Simulation summary

| Formula | Space group | Case | observed | Functional | Modulus of rigidity [GPa] | Modulus of elasticity [GPa] |
|---|---|---|---|---|---|---|
| CaSn | Cmmm | - | - | DFT (PBEsol) | 26 | 65 |
| Ba2TbSbO6 | Fm-3m | - | - | DFT (r2SCAN) | 86 | 215 |
| Fe4ZnB4 (iron zinc boride) | Immm | - | - | DFT (r2SCAN) | 142.1 | 351 |
| GaInO3 II | - | - | - | DFT (r2SCAN) | 83 | 218 |
| Cs2MgH4 (cesium magnesium hydride) | C2/m | - | - | r2SCAN+rVV10 | 6.6 | 17 |
| CaH2 (calcium hydride) | Fm-3m | - | - | DFT (r2SCAN) | 34 | 82 |
| bcc Nb | - | - | shear modulus = 39 GPa (bcc), Young's modulus = 103 GPa (bcc, 298 K) | DFT (r2SCAN) | 24 | 69 |
| TiRe2Al intermetallic | Fm-3m | - | - | DFT (r2SCAN) | 61.2 | 169 |
| DyPd3Be2 intermetallic | P6/mmm | - | - | DFT (r2SCAN) | 73 | 187 |
| Co3MgSiB | P-62m | no spin | - | DFT (r2SCAN) | 122 | 307 |
| InNaGe2O6 pyroxene | - | - | - | DFT (r2SCAN) | 43 | 110 |
| Na5H5O4 | Cm | - | - | DFT (r2SCAN) | 17 | 43.6 |